Computed values

According to r2SCAN-D4//ωB97X-D3(BJ), gas-phase ligand exchange between TaBr5 and AlH(CH3)2 to form TaHBr4 and Al(CH3)2Br (remark: not checked against measurements) has an enthalpy of reaction at 298 K of -55.8 kJ/mol.
At the ωB97M-V//ωB97X-D3(BJ) level, gas-phase ligand exchange between MoOCl4 and SiH2I2 to form MoOCl3I and SiH2ClI (remark: not checked against measurements) shows an enthalpy of reaction at 298 K of -13.8 kJ/mol, a reaction Gibbs free energy (T = 100 °C, p = 1 bar) of -20.9 kJ/mol, a reaction Gibbs free energy (T = 200 °C, p = 1 bar) of -22.8 kJ/mol, a reaction Gibbs free energy (T = 300 °C, p = 1 bar) of -24.6 kJ/mol and a reaction Gibbs free energy (T = 400 °C, p = 1 bar) of -26.4 kJ/mol.
At the ωB97M(2)//PBE0-D3(BJ) level, the gas-phase reaction CH3CH(CH3)CH2CH(CH3)CH3 → CH3CH(CH2)CH3 + CH3CHCH3 shows a reaction enthalpy at 298 K of 369.1 kJ/mol.
According to PW6B95-D3(BJ)//ωB97X-D3(BJ), gas-phase ligand exchange between MoO2F2 and AlCl3 to form MoO2ClF and AlCl2F (remark: not checked against measurements) has an enthalpy of reaction at 298 K of -25.9 kJ/mol.
At the ωB97M(2)//PBE0-D3(BJ) level, the gas-phase reaction Al(OiPr)3 + HF → AlF(OiPr)2 + iPrOH (remark: not checked against measurements) shows a reaction enthalpy at 298 K of -42.6 kJ/mol.
At the r2SCAN-D4//PBE0-D3(BJ) level, the gas-phase reaction AlH2(MeCp) → AlH(MeCp) + H (remark: not checked against measurements) shows a reaction enthalpy at 298 K of 319.2 kJ/mol.
According to r2SCAN-D4//ωB97X-D3(BJ), the reaction of RuOF4 with Si2H6 to form RuO(SiH3)F3 and SiH3F in the gas phase (remark: not checked against measurements; a species has a lower, rearranged form) has an enthalpy of reaction at 298 K of -196.6 kJ/mol.
According to ωB97M-V//ωB97X-D3(BJ), the gas-phase reaction Hf(CH3O)3Cp + Si(NH2)4 → Hf(CH3O)3(NH2) + Si(NH2)3(cyclo[CHCHCHCHCH]) (second reactant: a molecular model of an amino group; surface modeled: silicon nitride) (remark: not checked against measurements) has an enthalpy of reaction at 298 K of 129.4 kJ/mol, a reaction Gibbs free energy (T = 100 °C, p = 1 bar) of 110.2 kJ/mol, a reaction Gibbs free energy (T = 200 °C, p = 1 bar) of 105.7 kJ/mol, a reaction Gibbs free energy (T = 300 °C, p = 1 bar) of 101.3 kJ/mol and a reaction Gibbs free energy (T = 400 °C, p = 1 bar) of 96.9 kJ/mol.
At the PBE0-D3(BJ) level, the gas-phase reaction Al(CH3CH(CH2)CH3)2(dmap) → Al(CH3NCH2CH(CH3)O)(CH3CH(CH2)CH3)2 + CH3 (dmap: 1-dimethylamino-2-propoxide) (remark: not checked against measurements) shows a reaction enthalpy at 298 K of 307.4 kJ/mol and an entropy change of the reaction at 298 K and 1 bar of 192 J/(mol K).
At the r2SCAN-D4//PBE0-D3(BJ) level, the gas-phase reaction Zr(NEt2)(OMe)3 → ZrH(OMe)3 + EtN=CHMe (remark: not checked against measurements) shows a reaction enthalpy at 298 K of 172.1 kJ/mol.
At the PW6B95-D3(BJ)//ωB97X-D3(BJ) level, the reaction of CuCl with Si2Cl6 to form Cu(SiCl3) and SiCl4 in the gas phase (remark: not checked against measurements) shows an enthalpy of reaction at 298 K of -41.4 kJ/mol.
At the optB88-vdW//PBE0-D3(BJ) level, the gas-phase reaction MoO2F2 → MoOF2 + O (remark: not checked against measurements) shows a reaction enthalpy at 298 K of 686.1 kJ/mol.
According to PBE0-D3(BJ), the gas-phase reaction Zr(NEtMe)4 + HF → ZrF(NEtMe)3 + HNEtMe (remark: not checked against measurements) has a reaction enthalpy at 298 K of -123.5 kJ/mol and a ΔrS(298 K, 1 bar) of 39 J/(mol K).
At the CCSD(T)//PBE0-D3(BJ) level, the gas-phase reaction CH3N(CH3)CHO → HN(CH3)2 + CO (remark: not checked against measurements) shows a reaction enthalpy at 298 K of 60.2 kJ/mol.
At the CCSD(T)//PBE0-D3(BJ) level, the gas-phase reaction Ta(OEt)5 + H2 → TaH(OEt)4 + EtOH (remark: not checked against measurements) shows a reaction enthalpy at 298 K of 132.4 kJ/mol.
According to PBE0-D3(BJ)//ωB97X-D3(BJ), gas-phase ligand exchange between MoBr4 and BH3 to form MoHBr3 and BH2Br (remark: not checked against measurements) has an enthalpy of reaction at 298 K of 28.3 kJ/mol.